First-principles data

Crystal & Symmetry & Functional & Result & measured \\
\hline
CdPdO$_{2}$ & P4/mmm, no. 123 & DFT (PBEsol) & density 8.514 g/cm³; mean distance to the nearest neighbour 2.137 Å; lattice constant a 4.020 Å; lattice constant c 3.027 Å; mean distance from the Cd site to its 8 nearest neighbours 2.516 Å & - \\
CdCl$_{2}$ & I$\bar{4}$2d, no. 122 & DFT (PBE) & density 2.947 g/cm³; mean distance to the nearest neighbour 2.510 Å; lattice constant a 6.043 Å; lattice constant c 11.32 Å; mean distance from the Cd site to its 4 nearest neighbours 2.510 Å & CdCl2 (C19, R-3m): density = 4.047 g/cm³ \\
BeCu2SiC2 & P-6m2 & rev-vdW-DF2 & density 4.918 g/cm³; mean distance to the nearest neighbour 1.966 Å; lattice constant a 3.112 Å; lattice constant c 7.577 Å; mean distance from the Cu site to its 6 nearest neighbours 2.303 Å & - \\
Ti$_{3}$P$_{2}$S$_{3}$ & P$\bar{6}$2m, no. 189 & DFT (PBE) & density 3.701 g/cm³; mean distance to the nearest neighbour 2.443 Å; lattice constant a 6.792 Å; lattice constant c 3.388 Å; mean distance from the S site to its 3 nearest neighbours 2.367 Å & - \\